Formula & System & Theory & Remark & Result \\
\hline
vacant N site near the interface of Si3N4 on both polar faces of GaN & 2.2 Å into the amorphous Si3N4 from interface 2, the N face, (000-1), of GaN against Si3N4, at a site bonded to 3 Si & DFT-HSE06 & one site in one model; one charge is only metastable; the glass itself may hold the carrier; this method missed its lab check & position of the vertical -1 → 0 level above the top of the valence band of GaN 2.93 eV; relaxation energy after the vertical transition from charge -1 to 0 0.97 eV; configuration-coordinate difference ΔQ between the 0 and -1 charge states 1.9 amu^½ Å \\
Ga vacancy near the interface between SiO2 and GaN(1-100) & 3.4 Å into the GaN from interface 2, at a site bonded to 4 N & DFT-HSE06 & one site in one model; this method missed its lab check & position of the vertical 0 → -1 level above the top of the valence band of GaN 2.02 eV; relaxation energy after the vertical transition from charge 0 to -1 0.50 eV; position of the vertical -1 → 0 level above the top of the valence band of GaN 0.93 eV; relaxation energy after the vertical transition from charge -1 to 0 0.59 eV; configuration-coordinate difference ΔQ between the 0 and -1 charge states 2.3 amu^½ Å \\
an N vacancy near the interface of Al2SiO5 on GaN(0001) & 6.1 Å into the GaN from interface 2, the N face, (000-1), of GaN against Al2SiO5, at a site bonded to 4 Ga & DFT-HSE06 & one site in one model; a metastable level; this method missed its lab check & position of the vertical 0 → -1 level above the top of the valence band of GaN 3.93 eV; relaxation energy after the vertical transition from charge 0 to -1 0.72 eV; position of the vertical -1 → 0 level above the top of the valence band of GaN 2.43 eV; relaxation energy after the vertical transition from charge -1 to 0 0.78 eV; configuration-coordinate difference ΔQ between the 0 and -1 charge states 3.2 amu^½ Å \\
Al-vacancy defect near the interface of pseudomorphically strained Al0.5Ga0.5N on GaN(0001) & 1.6 Å into the Al0.5Ga0.5N from interface 1, the Ga face, (0001), of GaN against Al0.5Ga0.5N, at a site bonded to 4 N & DFT-HSE06 & one site in one model; this method missed its lab check & position of the vertical -1 → -2 level above the top of the valence band of GaN 2.37 eV; relaxation energy after the vertical transition from charge -1 to -2 0.63 eV; position of the vertical -2 → -1 level above the top of the valence band of GaN 1.18 eV; relaxation energy after the vertical transition from charge -2 to -1 0.56 eV; configuration-coordinate difference ΔQ between the -1 and -2 charge states 1.5 amu^½ Å \\
Al-vacancy defect near the interface of pseudomorphically strained Al0.25Ga0.75N on GaN(0001) & 3.5 Å into the Al0.25Ga0.75N from interface 2, the N face, (000-1), of GaN against Al0.25Ga0.75N, at a site bonded to 4 N & DFT-HSE06 & one site in one model; this method missed its lab check & position of the vertical 0 → -1 level above the top of the valence band of GaN 1.96 eV; relaxation energy after the vertical transition from charge 0 to -1 0.59 eV; position of the vertical -1 → 0 level above the top of the valence band of GaN 0.86 eV; relaxation energy after the vertical transition from charge -1 to 0 0.52 eV; configuration-coordinate difference ΔQ between the 0 and -1 charge states 2.1 amu^½ Å \\